| crystal | space group | theory | result |
|---|---|---|---|
| yttrium silver tin selenide YAgSn<sub>2</sub>Se<sub>4</sub> | P2/m | HSE06 with spin–orbit coupling | intrinsic carrier conc. (T = 600 K) 9.6e+15 cm⁻³; intrinsic carrier conc. (T = 900 K) 4.5e+17 cm⁻³ |
| LaBS3 | P21/m | DFT-r2SCAN | avg. on-site spring constant k of La 87 N/m; avg. on-site spring constant k of B 307 N/m; avg. on-site spring constant k of S 162 N/m |
| Fe<sub>6</sub>Si<sub>2</sub>B | P-62m | DFT-r2SCAN | vibrational free energy at 50 K 51 meV/atom; vibrational free energy at 100 K 50 meV/atom; vibrational free energy at 200 K 40 meV/atom; vibrational free energy at 298 K 21 meV/atom; vibrational free energy at 600 K -77 meV/atom; vibrational free energy at 1000 K -263 meV/atom |
| MnP-type ruthenium monophosphide | - | DFT-r2SCAN | high-frequency edge of the phonon DOS 470 cm-1; average phonon frequency ⟨ω⟩ 249 cm-1; Debye temperature from the mean phonon frequency 478 K; widest phononic band gap 0 cm-1; E<sub>ZPE</sub> 46.4 meV/atom; specific heat capacity at constant volume c<sub>V</sub> (T = 298 K) 0.329 J/g·K |